DFT results

Ba2H2O2ClBr (P3m1) by DFT-r2SCAN → V/N 23 Å³/atom
GaAl₄N₂P₃ (#119), under biaxial strain of -0.8% in the (001) plane by DFT (LDA) → V/N 15 Å³/atom
VCr₃B₂ (#42) by r2SCAN+rVV10 → V/N 9 Å³/atom
TlNbO₃ (#99) by MACE-MPA-0 (machine-learned potential) (remark: doubtful: it relaxed to a cell whose proportions differ from the given one's by over 8%) → V/N 16 Å³/atom